Calculated properties

Crystal  Symmetry  Method  Result
tetragonal Li3Pd2Bi2  P-4m2  r2SCAN  least plasma energy over polarisations 5.65 eV; share of sunlight that a flat surface absorbs 30 %; plasmonic quality −ε1/ε2 at 633 nm 3.08; reflectance at 633 nm 81 %; transmittance of daylight through a film 10 nm thick 77 %
cubic TiNiBe2  Fm-3m  a learned potential, which relaxed it where DFT didn't  volume, as a learned potential alone relaxes it 10.41 Å³ per atom; formation energy, as a learned potential alone relaxes it -0.251 eV per atom; energy above rivals, as a learned potential alone relaxes it 91 meV per atom